| crystal | space group | case | theory | remark | energy relative to the Cm order with 25% unlike pairs [meV/atom] |
|---|---|---|---|---|---|
| TaNb2P3 | Cm | Cm order with 50% unlike pairs | DFT (PBE) | doubtful: it includes the strain energy of another functional's geometry | -0.251 |